Simulation summary

Within r2SCAN meta-GGA, a Ga atom (bonded to 4 O; 3.91 Å from the defect) at interstitial H (charge -1; as H on metal; nearest metals Zn at 1.6 Å, Zn at 1.8 Å, Zn at 3.3 Å, Ga at 3.4 Å and Ga at 3.7 Å) in amorphous InGaZnO4 of low density (5.24 g/cm³) (remark: such values missed their lab check; a learned potential made the glass; usually not the lowest form at this charge) is found to have a quadrupole coupling C_Q of ⁷¹Ga of 20.1 MHz and a field-gradient asymmetry η of 0.54.